Calculated properties

CoGeRuO6 [P-31c, trigonal]
functional: r2SCAN+U
density of electronic states at ε_F: 0.35 per eV per atom

LiYb2OsO6 [P21/c, monoclinic]
functional: r2SCAN meta-GGA
electric field gradient V_zz at Li: 0.059 ×10²¹ V/m²
EFG asymmetry parameter η at the Li site: 0.83
absolute value of the nuclear quadrupole coupling constant of lithium: 0.057 MHz
highest nuclear quadrupole resonance frequency of lithium: 0.032 MHz

KNiAsCl6 [P312, trigonal]
functional: r2SCAN+U+rVV10
closest Ni–Cl contact distance: 2.41 Å
closest As–Cl contact distance: 2.50 Å
closest K–Cl contact distance: 3.07 Å

LiPrGe [P-62m, hexagonal]
functional: r2SCAN meta-GGA
bulk modulus K: 57 GPa